Calculated properties

A-type lanthana, H_i–Al_La center, charge state -1 by r2SCAN meta-GGA (remark: such values missed their lab check) => initial-state ΔBE(O 1s) vs. defect-free crystal (single atom at r = 0.7 Å from defect center) 0.06 eV, initial-state ΔBE(O 1s) vs. defect-free crystal (single atom at r = 2.6 Å from defect center) 0.12 eV, initial-state ΔBE(O 1s) vs. defect-free crystal (single atom at r = 2.7 Å from defect center) -0.07 eV, initial-state ΔBE(O 1s) vs. defect-free crystal (single atom at r = 2.8 Å from defect center) -0.07 eV, initial-state contribution to the O 1s XPS binding-energy shift from the pristine crystal, averaged over 2 atoms 3.4 Å from the defect centre 0.06 eV, initial-state ΔBE(O 1s) vs. defect-free crystal (single atom at r = 3.6 Å from defect center) -0.43 eV
monoclinic ZrO2 (P21/c), Nb on Zr's site next to Si on Zr's site, charge +1 by r2SCAN meta-GGA (remark: such values missed their lab check) => initial-state ΔBE(O 1s) vs. defect-free crystal (single atom at r = 1.6 Å from defect center) 0.05 eV, initial-state ΔBE(O 1s) vs. defect-free crystal (single atom at r = 1.7 Å from defect center) -0.22 eV, initial-state ΔBE(O 1s) vs. defect-free crystal (single atom at r = 2.1 Å from defect center) 0.58 eV, oxygen 1s initial-state core-level shift (CLS) in binding energy with respect to the pristine crystal, for the one atom with the lower value among 2 inequivalent types 2.4 Å from the center of the defect 0.32 eV, initial-state O 1s core-level binding energy shift relative to the pristine crystal for an atom 2.4 Å from the defect center (higher value of 2 inequivalent site types at that distance) 0.70 eV, initial-state ΔBE(O 1s) vs. defect-free crystal (single atom at r = 2.7 Å from defect center) 0.25 eV